First-principles data

According to AM05, LuPdGe (P63mc) has a density of electronic states g(E) within roughly 0.2 eV on either side of the Fermi level of 0.560 states/eV per atom.

At the PBE level, a sheet of CrPCl shows a max. atomic spin moment m_s of 2.319 μB.